| compound | case | theory | remark | mean ICOHP in the starting surface of the silicon–carbon back bonds that remain intact, surface Si subsequently bonded to 1 added F [eV] | average Si-C back-bond ICOHP after surface modification (unbroken bonds, surface Si with 1 added F) [eV] |
|---|---|---|---|---|---|
| pristine 4H-SiC(11-20) slab after HF adsorption at 7.5 per nm² | A = 1.07 nm² per surface cell | r2SCAN+rVV10 | from a provisional projection | -8.54 | -7.45 |